Calculations on Sn$_{3}$Sb$_{2}$ (tin antimonide) [#164] with DFT-PBEsol yield a density of states within about 0.2 eV of the Fermi level of 0.484 states/eV per atom.
Calculations on Be [P63/mmc] with PBE+D3(BJ) yield a density of states within about 0.2 eV of the Fermi level of 0.049 states/eV per atom.
With DFT-PBE, we obtain for W$_{2}$N (tungsten nitride) [#141] (on the lattice of Ti2N) a density of states within about 0.2 eV of the Fermi level of 0.721 states/eV per atom.
Calculations on Cr [Im-3m] with DFT-PBEsol yield a density of states within about 0.2 eV of the Fermi level of 0.688 states/eV per atom, a mean Fermi velocity of 5.404 10⁵ m/s, a shear modulus (Hill average) of 133.2 GPa, a Young's modulus (Hill average) of 345.6 GPa, an elastic constant C11 of 540.5 GPa and an elastic constant C12 of 156.9 GPa. In the lab, it shows a shear modulus of 115.3 GPa (bcc), a Young's modulus of 279 GPa (293 K), a C11 of 350 GPa (single crystal, 293 K) and a C12 of 66 GPa (single crystal).